With TPSS, we obtain for Cd_Al⁰ (site 1 of 2) in CdAl₂SnO₆ in No. 146 (40-atom cell) a total magnetization of the cell of 1 μB and a largest local magnetic moment (spin contribution) of 0.110 μB.
With DFT-PBEsol, we obtain for Ba_Cs in Cs₂ZnPo₂ in No. 15 (1 in 12) (remark: doubtful: the moment doesn't fit the electron count, so bands are partly filled on this k-mesh) a total magnetization of the cell of 0.777 μB and a largest local magnetic moment (spin contribution) of 0.138 μB.
With LAK, we obtain for As_Ti in Sn₂TiO₄ in No. 135 (1 in 4) (remark: doubtful: the moment doesn't fit the electron count, so bands are partly filled on this k-mesh) a total magnetization of the cell of 0.500 μB and a largest local magnetic moment (spin contribution) of 0.331 μB.
Calculations on a neutral Pt-on-Se antisite (site 9 of 9) in VPt4SSe9 in P3m1 (45-atom cell) with HSE06+D3(BJ) (remark: doubtful: differences from other cells or methods may come from unequal k-meshes, smearings or other settings) yield a total magnetization of the cell of 4.465 μB and a largest local magnetic moment (spin contribution) of 1.754 μB.
Calculations on Ag_Cd in CdZn₂Se₃ in No. 119 (1 in 5) with hybrid DFT (HSE06) (remark: doubtful) yield a total magnetization of the cell of 0.500 μB and a largest local magnetic moment (spin contribution) of 0.071 μB.
Calculations on Ca_Nd in B1 NdP (1 in 16) with DFT (r2SCAN) (remark: doubtful) yield a total magnetization of the cell of 45.56 μB and a largest local magnetic moment (spin contribution) of 3.043 μB.
With PBEsol+SOC, we obtain for Te_Ta in M'-GdTaO₄ (1 in 4) (remark: doubtful) a total magnetization of the cell of 26.82 μB, a largest local magnetic moment (spin contribution) of 6.733 μB and a magnitude of the largest atomic orbital magnetic moment of 0.017 μB.
Calculations on As_P in MgCrP₂O₇ in No. 5 (12.5% As) with GAM yield a total magnetization of the cell of 16 μB and a largest local magnetic moment (spin contribution) of 3.779 μB.
With AM05, we obtain for a neutral In vacancy (site 5 of 7) in In7GaAsSb7 in P1 (48-atom cell) (remark: doubtful: the moment doesn't fit the electron count, so bands are partly filled on this k-mesh) a total magnetization of the cell of 0.566 μB and a largest local magnetic moment (spin contribution) of 0.096 μB.
With DFT (r2SCAN), we obtain for Si_Zn in rock-salt ZnO (1 in 16) (remark: doubtful: the moment doesn't fit the electron count, so bands are partly filled on this k-mesh) a total magnetization of the cell of 0.592 μB and a largest local magnetic moment (spin contribution) of 0.045 μB.
Calculations on Fe_Mn in betaII-Li₂MnSiO₄ (1 in 4) with DFT (r2SCAN) yield a total magnetization of the cell of 19 μB and a largest local magnetic moment (spin contribution) of 4.229 μB.
With DFT (r2SCAN), we obtain for Cd_Bi in FeBi₂ in No. 140 (1 in 16) (remark: doubtful) a total magnetization of the cell of 20.75 μB.
Calculations on Si_As (site 3 of 5) in In₃Al₃PAs₅ in No. 6 (1 in 10) with DFT (LDA) (remark: doubtful) yield a total magnetization of the cell of 0.162 μB and a largest local magnetic moment (spin contribution) of 0.056 μB.
With r2SCAN+D3(BJ), we obtain for Vac_Mo⁰ (next to 1 S, 2 Se and 3 Te) in a sheet of Mo₂SSeTe₂ (36-atom cell) a total magnetization of the cell of 1.999 μB and a largest local magnetic moment (spin contribution) of 0.379 μB.
With r2SCAN+D3(BJ), we obtain for Vac_O⁰ (site 1 of 2) in H₃CuZnO₃Cl in No. 11 (36-atom cell) a total magnetization of the cell of 2 μB and a largest local magnetic moment (spin contribution) of 0.693 μB.
With DFT (LDA), we obtain for Pb_Ni in trirutile-type NiTa₂O₆ (1 in 4) a total magnetization of the cell of 6 μB and a largest local magnetic moment (spin contribution) of 1.546 μB.